* trigonal LuTiTaO6 (P-31c), on the lattice of LaTiTaO6: HSE06+BSE (remark: doubtful) binding energy of the lowest direct exciton 0.788 eV, energy of the lowest bright exciton 4.149 eV, refractive index at 589 nm with excitons 2.286
* IrBiSe (P213), +1.6% uniaxial strain along [111]: r²SCAN calculated band gap 0.7 eV
* monoclinic MgSnP2O8 (C2/m), -1% biaxial strain in the (010) plane: MACE-MPA-0 (machine-learned potential) energy relative to the unstrained cell 0.931 meV/atom, mean in-plane stress, positive in tension -1.273 GPa
* trigonal Hf5TaGeC3 (P3m1): MACE-MPA-0 (machine-learned potential) (remark: without LO-TO splitting) top optical phonon 557 cm-1
* Fe3CoNi12 (P4/mmm): PBEsol density of states within about 0.4 eV of the Fermi level 1.016 states/eV per atom, spin polarisation near the Fermi level -65.21 %, shear modulus (Hill average) 112.7 GPa, Young's modulus (Hill average) 290.5 GPa, elastic constant C11 322.8 GPa, elastic constant C12 184.4 GPa
* tetragonal Bi2LaAlO6 (P4/mmm): HSE06 (remark: doubtful: it includes the strain energy of another functional's geometry) energy of formation -1.5 eV/atom
* trigonal NbW3S5Te3 (P3m1), +3% biaxial strain in the (0001) plane, other dimensions held: TM density of states within about 0.4 eV of the Fermi level 0.258 states/eV per atom
* orthorhombic InWN3 (Pmc21): RS-DDH calculated band gap 1.4 eV
* tetragonal Na2LiSbS4 (I-4), I-4 order with 33% unlike pairs: r²SCAN (remark: doubtful: it includes the strain energy of another functional's geometry) energy of formation -0.7 eV/atom
* orthorhombic Hf3Ir4Si4 (Immm): vdW-DF2 density of states within about 0.4 eV of the Fermi level 0.471 states/eV per atom
* rhombohedral In6GaSb7 (R3): MACE-MPA-0 (machine-learned potential) shear modulus (Hill average) 18.64 GPa, Young's modulus (Hill average) 48.72 GPa, elastic constant C11 72.64 GPa, elastic constant C12 29.36 GPa, elastic constant C13 23.95 GPa, elastic constant C33 78.56 GPa
* orthorhombic MgAl2O4 (Cmcm), +3.6% biaxial strain in the (001) plane, other dimensions held: BLYP calculated band gap 4.7 eV
* trigonal Co3PdNi2 (P3m1): MACE-MPA-0 (machine-learned potential) shear modulus (Hill average) 97.97 GPa, Young's modulus (Hill average) 252.0 GPa, elastic constant C11 344.8 GPa, elastic constant C12 141.2 GPa, elastic constant C13 105.8 GPa, elastic constant C33 373.7 GPa
* AgRa2ReO6 (Fm-3m): HSE06 density 8.933 g/cm³, mean distance to the nearest neighbour 2.160 Å, lattice constant a 8.555 Å, mean distance from the Ag site to its 6 nearest neighbours 2.402 Å
* Pb3S2Te (P-3m1), P3m1 order with 33% unlike pairs: HSE06 energy of formation -0.5 eV/atom
* tetragonal Fe7Al (I4/mmm), +3.6% biaxial strain in the (001) plane, other dimensions held: LDA density of states within about 0.2 eV of the Fermi level 1.153 states/eV per atom, spin polarisation near the Fermi level 15.68 %, largest spin moment on one atom 2.277 μB, magnetocrystalline anisotropy (positive for an easy axis) -0.019 meV/atom, magnetocrystalline anisotropy per volume (positive for an easy axis) -0.264 MJ/m³, orbital moment of the most magnetic element 0.050 μB
* trigonal HfRh2P2 (P-3m1), on the lattice of HfCo2P2: r²SCAN+rVV10 density of states within about 0.2 eV of the Fermi level 0.400 states/eV per atom
* orthorhombic Pd6AlSb (Cmmm): PET-OMAD-S (machine-learned potential) bulk modulus 170 GPa
* orthorhombic LiHTe (Pmc21), +0.75% biaxial strain in the (100) plane: PBEsol longest distance from Li to its first shell of neighbours 2.809 Å, strain normal to the (100) plane -0.740 %
* cubic Ba3SiO (Pm-3m): PBEsol energy of formation -1.2 eV/atom
* cubic UAuCu4 (F-43m), +2.4% uniaxial strain along [001], other dimensions held: MACE-MPA-0 (machine-learned potential) (remark: not the ground state) energy relative to the unstrained cell 4.699 meV/atom, uniaxial stress, positive in tension 3.933 GPa
* orthorhombic B3N (Cmmm): optPBE-vdW density of states within about 0.2 eV of the Fermi level 0.130 states/eV per atom
* monoclinic TiW2NiSi4 (Pm), -1.2% uniaxial strain along [010]: PET-OMat-S (machine-learned potential) (remark: doubtful: it relaxed to a cell whose proportions differ from the given one's by over 8%) volume 14 Å³/atom
* monoclinic Fe5CoNi (Cm), -3% biaxial strain in the (100) plane: PBEsol calculated band gap 0.0 eV
* monoclinic C26H10F4S4 (P21/c), at 1.5 GPa: r²SCAN+rVV10 mean electron mass 9.00 m_e
* rhombohedral Ni3InSnS2 (R-3m): HISS calculated band gap 0.0 eV
* Au8Ge (I4/mmm): r²SCAN bulk modulus 139 GPa
* cubic Y6Ga2N (Fm-3m): r²SCAN Poisson's ratio (Hill average) 0.228, longitudinal speed of sound in a polycrystal 4.820 km/s, transverse speed of sound in a polycrystal 2.860 km/s, elastic Debye temperature 327.1 K
* orthorhombic Zr2PdSi2 (Immm): LDA density of states within about 0.2 eV of the Fermi level 0.644 states/eV per atom
* tetragonal MoMnAs (P42/mmc): AM05 density of states within about 0.4 eV of the Fermi level 0.531 states/eV per atom
* ilmenite-type ZnSnO3 (R-3), at 10 GPa: PBEsol mean electron mass 0.21 m_e
* rhombohedral LiLa2FeO6 (R-3), -2% biaxial strain in the (11-20) plane: HSEsol (remark: not the ground state) hole mass (harmonic mean over directions) 1.303 m_e, largest spin moment on one atom 2.665 μB